We ran DFT-HSE06 on C6H8CdN10O2 (space group Fdd2, No. 43) and found that its calculated direct gap Eg^dir is 5.71 eV and its calculated Eg^SOC is 5.67 eV. We ran r2SCAN+U on MgV2O4 (space group P1, No. 1) and found that its calculated direct gap Eg^dir is 1.20 eV.